When gaseous Y(iPr-fmd)3⁺ (doublet, cation of: tris(N,N'-diisopropylformamidinato)yttrium) is calculated with ωB97X-D3(BJ), the smallest yttrium–nitrogen internuclear separation (central atom to ligand) is 2.281 Å, the largest Y–N separation between centre and ligand is 2.517 Å, the smallest nitrogen–yttrium–nitrogen angle is 52 ° and the maximum bond angle θ(N-Y-N) is 167 °.